## C transport along the Σ11 (113)/[11̄0] symmetric tilt grain boundary in face-centred cubic Cu
PBEsol results
remark: the same calculation in r2SCAN missed its lab check
E_a along [11̄0], with any defect formation energy included: 1.43 eV
E_a along [332̄], with any defect formation energy included: 1.49 eV
activation energy in the easiest direction minus the bulk value: 0.23 eV
difference between grain-boundary and bulk activation energies plus segregation energy (lowest-barrier direction): -0.56 eV

## N migration along the Σ5 (210)[001] symmetric tilt grain boundary in fcc Ir
PBEsol results
remark: the same calculation in r2SCAN missed its lab check
E_a along [001], with any defect formation energy included: 0.60 eV
E_a along [12̄0], with any defect formation energy included: 1.11 eV
activation energy in the easiest direction minus the bulk value: -1.51 eV
difference between grain-boundary and bulk activation energies plus segregation energy (lowest-barrier direction): -2.92 eV

## Sn diffusion along the Σ5 (310)[001] symmetric tilt grain boundary in fcc Rh
r2SCAN results
remark: this method missed its lab check
E_a along [001], with any defect formation energy included: 2.20 eV

## Ag diffusion along the (101̄2)[12̄10] symmetric tilt grain boundary in hcp Ru
PBEsol results
remark: the same calculation in r2SCAN missed its lab check
E_a along [12̄10], with any defect formation energy included: 3.97 eV
E_a along [101̄1̄], with any defect formation energy included: 4.71 eV
activation energy in the easiest direction minus the bulk value: -1.13 eV
difference between grain-boundary and bulk activation energies plus segregation energy (lowest-barrier direction): -1.73 eV

## Pt diffusion along the coincidence interface between Rh (111) and the Al-terminated (0001) face of α-Al₂O₃, matched at 3:1 surface cells, rotated by 30°, Al2O3 strained by -2.2% and -2.2%
r2SCAN results
remark: this method missed its lab check; an idealized interface; the cell's two interfaces act on each other across the thin layer
E_a along [1̄01], with any defect formation energy included: 2.64 eV
E_a along [12̄1], with any defect formation energy included: 2.64 eV
activation energy in the easiest direction minus the bulk value: -0.97 eV
difference between grain-boundary and bulk activation energies plus segregation energy (lowest-barrier direction): -0.95 eV

## lateral Ar diffusion within the coincidence-lattice interface of Rh(111) on Ti-terminated TiN(111), matched at 16:13 surface cells, rotated by 13.9°, TiN strained by -0.4% and -0.4%
RPBE results
remark: the same calculation in r2SCAN missed its lab check; an idealized interface
E_a along [1̄01], with any defect formation energy included: 2.31 eV
E_a along [12̄1], with any defect formation energy included: 2.31 eV
activation energy in the easiest direction minus the bulk value: -0.23 eV
difference between grain-boundary and bulk activation energies plus segregation energy (lowest-barrier direction): -1.05 eV

## H diffusion along the coincidence interface of Cu(111) with β-Si3N4(0001), matched at 9:1 surface cells, rotated by 0°, Si3N4 strained by -0.3% and -0.3%
PBEsol results
remark: the same calculation in r2SCAN missed its lab check; an idealized interface
E_a along [1̄01], with any defect formation energy included: 0.70 eV
E_a along [12̄1], with any defect formation energy included: 0.70 eV
activation energy in the easiest direction minus the bulk value: 0.29 eV
difference between grain-boundary and bulk activation energies plus segregation energy (lowest-barrier direction): -0.09 eV

## O diffusion in the Mo bulk
rev-vdW-DF2 results
remark: the same calculation in r2SCAN missed its lab check; the path in the bulk is nearly flat, and its top is unsure
overall diffusion activation energy (migration plus any defect formation): 0.07 eV

## interphase-boundary diffusion of Mg along coincidence-matched Cu(111)/O-terminated α-quartz SiO₂(0001), matched at 4:1 surface cells, rotated by 0°, SiO2 strained by 2.8% and 2.8%
r2SCAN results
remark: this method missed its lab check; an idealized interface; the defect probably lies lower away from the interface; may depend on the cell's width
E_a along [12̄1], with any defect formation energy included: 2.01 eV
activation energy in the easiest direction minus the bulk value: -0.11 eV
difference between grain-boundary and bulk activation energies plus segregation energy (lowest-barrier direction): -3.26 eV

## B diffusion along the coincidence interface of Ru(0001) with Si-terminated 3C-SiC(111), matched at 4:3 surface cells, rotated by 30°, SiC strained by 1.4% and 1.4%
r2SCAN results
remark: this method missed its lab check; an idealized interface
E_a along [21̄1̄0], with any defect formation energy included: 2.15 eV
E_a along [011̄0], with any defect formation energy included: 2.15 eV
activation energy in the easiest direction minus the bulk value: 0.40 eV
difference between grain-boundary and bulk activation energies plus segregation energy (lowest-barrier direction): -1.05 eV